crystal; space group; theory; cell volume per atom [Å^3/atom]
Sc3Ru2Pt; Cmmm; GGA-PBEsol; 16.2
Yb2ScInO; P4/mmm; OFR2; 19.4